r²SCAN gives Au4Mn (I4/m) a % change in a per 1% change in cell volume of 0.33 and a percentage lattice strain Δc/c at 1% volume dilatation of 0.34.
r²SCAN gives ordered Ba0.5Ca0.5O2 (P-1) a % change in a per 1% change in cell volume of 0.34, a percent change in lattice parameter b per 1% change in volume of 0.37 and a percentage lattice strain Δc/c at 1% volume dilatation of 0.27.
r²SCAN gives alpha-rhombohedral B a % change in a per 1% change in cell volume of 0.35 and a percentage lattice strain Δc/c at 1% volume dilatation of 0.29.
r²SCAN predicts that Li2B4O7 (I41cd) has a % change in a per 1% change in cell volume of 0.16 and a percentage lattice strain Δc/c at 1% volume dilatation of 0.68.
r²SCAN predicts that corundum-type Ta2Mg4O9 has a % change in a per 1% change in cell volume of 0.31 and a percentage lattice strain Δc/c at 1% volume dilatation of 0.37.
r²SCAN+rVV10 predicts that BaO10 (P4/mcc) (remark: In frozen waves, with the same functional and other k-points, the mode nearest to the one at 5 cm⁻¹ lies at 16, so that frequency is doubtful) has a % change in a per 1% change in cell volume of 0.35 and a percentage lattice strain Δc/c at 1% volume dilatation of 0.30.
r²SCAN+U gives MoLuO4 (C2/c) a % change in a per 1% change in cell volume of 0.32, a percent change in lattice parameter b per 1% change in volume of 0.45 and a percentage lattice strain Δc/c at 1% volume dilatation of 0.23.
r²SCAN predicts that Pd3B (Pnma) has a % change in a per 1% change in cell volume of 0.30, a percent change in lattice parameter b per 1% change in volume of 0.47 and a percentage lattice strain Δc/c at 1% volume dilatation of 0.23.
r²SCAN+rVV10 gives RuCu2O5 (P4mm) a % change in a per 1% change in cell volume of 0.05 and a percentage lattice strain Δc/c at 1% volume dilatation of 0.90.
r²SCAN predicts that BiSr3O6 (R-3) has a % change in a per 1% change in cell volume of 0.29 and a percentage lattice strain Δc/c at 1% volume dilatation of 0.41.
r²SCAN gives Mg2Ge3O8 (C2/m) a % change in a per 1% change in cell volume of 0.39, a percent change in lattice parameter b per 1% change in volume of 0.28 and a percentage lattice strain Δc/c at 1% volume dilatation of 0.28.
r²SCAN gives DyGa (Cmcm) a % change in a per 1% change in cell volume of 0.35, a percent change in lattice parameter b per 1% change in volume of 0.32 and a percentage lattice strain Δc/c at 1% volume dilatation of 0.33.